First-principles data

F in an interstitial site at the interface between ScSi(010) and the Si(001) substrate, 1.69×10¹⁴ per cm²; r2SCAN (remark: an idealized interface; this method failed its lab check); energy change on moving from the main interface site to an interstitial site in the bulk of silicon: 2.22 eV; relative energy E_rel on a lattice site in the 1st atomic plane of Si (main interface site taken as zero): 0.14 eV; ΔE (main interface site → interfacial interstitial site): 0.00 eV; interstitial site energy in the bulk-like region of ScSi, referenced to the main interfacial site: -0.09 eV
film of amorphous Al0.8Hf0.2O1.6 on 1L WS2; dielectric-dependent PBE0 (remark: a learned potential made the glass; this method failed its lab check); calculated insulator band gap: 7.077 eV
Sr solute in Cu; r2SCAN; SFE change per unit solute content: -5.458 mJ/m² per at.%; stacking-fault formation energy per unit area in the pure metal: 51.074 mJ/m²; solute misfit volume: 20.600 Å^3
Zn0.4375Cd0.5625Se0.625Te0.375/ZnTe interface, strained to ZnTe (001); HSE06 + spin-orbit coupling; conduction-band edge of ZnTe above that of Zn0.4375Cd0.5625Se0.625Te0.375: 0.977 eV; valence-band edge of Zn0.4375Cd0.5625Se0.625Te0.375 above that of ZnTe: -0.366 eV; calculated bandgap of Zn0.4375Cd0.5625Se0.625Te0.375: 1.378 eV; calculated bandgap of ZnTe: 1.989 eV
1L BiOBr supported on Rh (111); r2SCAN+rVV10 with HSE06 band edges (remark: this method failed a lab check: a barrier's change between two contacts, against spectra); Schottky barrier to the valence band: 3.436 eV
TiSi2 (111) (Fddd) on top of hexagonal MoSe2 (0001); r2SCAN+rVV10 (remark: this method failed a lab check: work of separation); work of separation (WoS): 0.40 J/m²
rutile IrO2 (101) on top of cubic GeTe (110); r2SCAN+rVV10; closest atomic contact across the interface: 1.82 Å; interface dipole: 0.99 eV
crystalline RuW/amorphous HfO2 stack, with 7 O/nm² at the interface; r2SCAN with HSE06 band edges (remark: a learned potential made the glass; doubtful); Schottky barrier to the valence band: 2.896 eV
film of amorphous Mg0.9La0.1O0.64N0.27 on Si; r2SCAN (remark: a learned potential made the glass; this method failed its lab check); dielectric film density: 3.330 g/cm³; high-frequency dielectric constant of the insulator: 3.867
substitutional Te on the Ge site at the GaAs/Ge(001) interface, 0.78×10¹⁴ per cm²; r2SCAN; E_seg (from bulk Ge): -0.24 eV
AlGaSb2 (001) covered by Zn; r2SCAN with HSE06 band edges (remark: this method failed a lab check: a barrier's change between two contacts on one III–V crystal; this method failed a lab check: a barrier's change between two nitrides or other such compounds on Si or Ge); Schottky barrier to the conduction band: 0.53 eV; Schottky barrier to the valence band: 0.32 eV
monoclinic HfO2 (11-1)/cubic RbHgF3 (100); r2SCAN+rVV10 with HSE06 band edges; valence-band edge of HfO2 above that of RbHgF3: 0.13 eV; conduction-band edge of HfO2 above that of RbHgF3: 3.57 eV